DFT results

Na6CSe (P-6m2, hexagonal)
functional: DFT-PBEsol
formation enthalpy: 0.15 eV/atom

In6N3P2As (P3m1, trigonal)
functional: DFT-PBEsol
formation enthalpy: 0.07 eV/atom

SbGaSeTe2 (R3m, rhombohedral)
functional: r2SCAN+rVV10
remark: doubtful: it includes the strain energy of another functional's geometry
formation enthalpy: -0.23 eV/atom

Pb3Ti2SnO9 (P4/mmm)
functional: DFT-PBEsol
formation enthalpy: -2.08 eV/atom

rock-salt NbC (Fm-3m)
functional: MS2
formation enthalpy: -0.60 eV/atom
observed: formation enthalpy = -140.7 kJ/mol, or -0.7291 eV/atom (298 K)

Y2SSe2 (P-6m2)
functional: DFT-PBEsol
formation enthalpy: -1.71 eV/atom

NbTiAl10 (P312, trigonal)
functional: DFT-PBE
formation enthalpy: -0.20 eV/atom

VHf2NbO8 (Cmm2, orthorhombic)
functional: WC
remark: doubtful: it includes the strain energy of another functional's geometry
formation enthalpy: -3.00 eV/atom